Simulation summary

crystal  symmetry  theory  calculated E_gap [eV]
monoclinic KVS2O8  C2/m, No. 12  HSE06 hybrid DFT  3.22